Simulation summary

At the r2SCAN+rVV10 level, monoclinic Cu2NiWS6 (space group P21) shows a volumetric mass density of 4.85 g/cc, an energy above the lowest-energy combination of other phases of 53 meV atom⁻¹, an E_coh of 4.48 eV per atom and a density of states at the Fermi level of 0.13 per eV per atom. According to r²SCAN, orthorhombic CaRu2O5 (space group Cmcm) has a volumetric mass density of 5.73 g/cc, an energy above the lowest-energy combination of other phases of 102 meV atom⁻¹ and an E_coh of 5.25 eV per atom. At the r²SCAN level, tetragonal Mn2Co4AlSi (space group P4/mmm) shows a volumetric mass density of 7.50 g/cc, an energy above the lowest-energy combination of other phases of -14 meV atom⁻¹, an E_coh of 4.64 eV per atom and a density of states at the Fermi level of 0.37 per eV per atom. At the r²SCAN level, monoclinic AuIrO4 (space group C2/c) shows a volumetric mass density of 10.74 g/cc, an energy above the lowest-energy combination of other phases of 158 meV atom⁻¹, an E_coh of 4.03 eV per atom and a density of states at the Fermi level of 0.47 per eV per atom. At the r2SCAN+rVV10 level, trigonal Sc2SbS5 (space group P-3m1) shows a volumetric mass density of 3.49 g/cc, an energy above the lowest-energy combination of other phases of 242 meV atom⁻¹, an E_coh of 4.57 eV per atom and a density of states at the Fermi level of 0.38 per eV per atom. At the r2SCAN+rVV10 level, Pb2ZrO5 (space group P21/c) shows a volumetric mass density of 8.52 g/cc, an energy above the lowest-energy combination of other phases of 58 meV atom⁻¹ and an E_coh of 5.39 eV per atom. According to r²SCAN, orthorhombic TaSb (space group Pnma) has a volumetric mass density of 11.83 g/cc, an E_coh of 5.36 eV per atom and a density of states at the Fermi level of 0.334 per eV per atom. According to r²SCAN, YCoRu (space group Imma) has a volumetric mass density of 8.22 g/cc, an energy above the lowest-energy combination of other phases of 7 meV atom⁻¹, an E_coh of 5.28 eV per atom and a density of states at the Fermi level of 0.56 per eV per atom. According to r²SCAN, ThNi2Al3 (space group P6/mmm) has a volumetric mass density of 7.28 g/cc, an energy above the lowest-energy combination of other phases of -39 meV atom⁻¹, an E_coh of 5.00 eV per atom and a density of states at the Fermi level of 0.41 per eV per atom. At the r2SCAN+U level, triclinic copper titanate (CuTiO3) (space group P1) shows a volumetric mass density of 5.21 g/cc and an energy above the lowest-energy combination of other phases of 83 meV atom⁻¹. At the r2SCAN+rVV10 level, CuTiSbS4 (space group Imma) shows a volumetric mass density of 4.35 g/cc, an energy above the lowest-energy combination of other phases of 22 meV atom⁻¹, an E_coh of 4.28 eV per atom and a density of states at the Fermi level of 0.14 per eV per atom. At the r²SCAN level, hexagonal CaMg2Be6Al3N9 (space group P63) shows a volumetric mass density of 3.13 g/cc, an energy above the lowest-energy combination of other phases of 82 meV atom⁻¹ and an E_coh of 5.18 eV per atom.